Within PBEsol+DMFT, Ga$_{3}$Co$_{4}$Mn (R-3m, no. 166) (-3.6% biaxial strain in the (0001) plane, other dimensions held) is found to have a largest persistent d-electron local moment in the paramagnet of 3.229 Bohr magnetons and a max. instantaneous d moment of 3.447 Bohr magnetons.
Within HSE06+D3(BJ), W$_{2}$S (P4/nmm, no. 129) is found to have a theoretical E$_{g}$ of 0.0 eV.